DFT results

r2SCAN+rVV10 predicts that BiAu4SrBaCs3(0001) (space group R3m) has a surface energy σ of 0.36 J/m². r2SCAN+U predicts that RuFeNi2O6(01-12) (space group R3) (remark: may be polar) has a surface energy σ of 1.34 J/m².